Mo3 Si1 in #223, off-center substitutional O at the Mo site; DFT-r2SCAN; defect relaxation volume (216-site supercell) -1.7 Å^3; shortest defect–Si distance 1.73 Å; distance of the O defect atom from the centre of its site 1.34 Å; Bader charge on the O point-defect atom -1.45 e
α-quartz SiO2 in P3221, As on O's site, in its lowest form at each charge; DFT-HSE06 (remark: not checked against measurements); relaxation volume in charge state 0 30.5 Å^3